{"formula": "Na6CuCl8", "sg": "I4/mmm, No. 139", "xc": "r2SCAN", "theoretical minimum vertical gap between the valence and conduction bands [eV]": 0.56}